Computed values

Within HSE06@PBE, a sheet of Bi2 Se2 Te1 (+1.5% equibiaxial in-plane strain) is found to have an ionization energy of 6.35 eV.
Within HSEsol, a sheet of CaZnBr4 is found to have an ionization energy of 8.20 eV.
Within PBE0@PBE, a sheet of In3 S1 Se2 (remark: doubtful) is found to have an ionization energy of 6.82 eV.
A sheet of Al1 Ge2 S5 Sb1 (+1.6% equibiaxial in-plane strain) was studied in HSE06 (remark: doubtful), where its ionization energy equals 5.17 eV.
A sheet of S3 Se3 Zr2 (+2% equibiaxial in-plane strain) was studied in LDA (remark: doubtful), where its ionization energy equals 5.54 eV.
Within PBE, a sheet of Mo1 Te4 W1 is found to have an ionization energy of 4.72 eV.
Within PBEsol, a sheet of indium monosulfide (InS) (using the InSe cell parameters) is found to have an ionization energy of 6.15 eV.
A sheet of H1 Si3 (+2% equibiaxial in-plane strain) was studied in r2SCAN, where its ionization energy equals 4.94 eV.
Within PBEsol, a sheet of Hf1 Se4 Zr1 (+3% uniaxial strain along the shortest lattice vector) is found to have an ionization energy of 5.50 eV.
A sheet of Sn4S5Se3 (+1.2% biaxial strain in its plane) was studied in PBEsol+D3 (remark: doubtful), where its ionization energy equals 6.27 eV.
Within PBEsol, a sheet of gallium(II) sulfide (GaS) (+1.5% in-plane uniaxial strain perpendicular to the shortest lattice vector, other dimensions fixed) is found to have an ionization energy of 6.21 eV.
A sheet of BiSbSeTe2 (+1% biaxial strain in its plane) was studied in HSE06 (remark: doubtful), where its ionization energy equals 5.51 eV.
A sheet of indium monotelluride (InTe) (using the InSe cell parameters) was studied in HSE06, where its ionization energy equals 5.40 eV.
A sheet of Ge1 S2 Sn1 (using the SnGeSe2 cell parameters) was studied in rev-vdW-DF2, where its ionization energy equals 5.49 eV.
Within MS2, a sheet of Mo1 O6 W1 (remark: doubtful) is found to have an ionization energy of 8.12 eV.
Within r2SCAN, a sheet of S1 Se1 W1 (-1.6% equibiaxial in-plane strain) (remark: doubtful) is found to have an ionization energy of 5.96 eV.
A sheet of WMoS4 (-0.5% biaxial strain in its plane) was studied in PBEsol, where its ionization energy equals 5.86 eV.
A sheet of In2GaAlSe6 was studied in revPBE+D3(BJ), where its ionization energy equals 5.39 eV.
Within PBEsol, a sheet of molybdenum disulfide (MoS2) is found to have an ionization energy of 5.94 eV.
A sheet of Bi2 Ge1 Te4 was studied in PBEsol (remark: doubtful), where its ionization energy equals 5.21 eV.
A sheet of In6 S1 Se5 (uniaxially strained by +2% along a shortest lattice vector, transverse dimensions unchanged) was studied in r2SCAN, where its ionization energy equals 6.23 eV.
A sheet of cadmium bromide (CdBr2) (using the CdCl2 cell parameters) was studied in PBE, where its ionization energy equals 7.06 eV.
Within optB86b-vdW, a sheet of Hf1 Pt3 Se8 (+1.6% equibiaxial in-plane strain) is found to have an ionization energy of 5.53 eV.
A sheet of Hf1 S1 Se1 (+0.5% equibiaxial in-plane strain) was studied in PBEsol (remark: doubtful), where its ionization energy equals 5.71 eV.